Computed values

When SrFe4Sb12 (Im-3) is calculated with PBE, the largest spin moment on one atom is 0.594 μB.